Within HSE12, the (010) face of β-SrHN (9.7 Å thick) is found to have an E_vac − E_VBM of 3.40 eV.
Within HSE12, a Cd_Tl center in a sheet of calcium thallium iodide (CaTlI3) (1 in every 6 substituted) (remark: doubtful) is found to have an E_vac − E_VBM of 5.12 eV.